At the r2SCAN level, Ca2Ni6GeC [R-3m, rhombohedral] shows a L* value of 76, an a* of 3, a CIELAB b* of 7 and a CIE 1976 a,b chroma of 8.
At the r2SCAN level, Ta2Ge [Pnma, orthorhombic] shows a L* value of 78, an a* of -1, a CIELAB b* of 4 and a CIE 1976 a,b chroma of 4.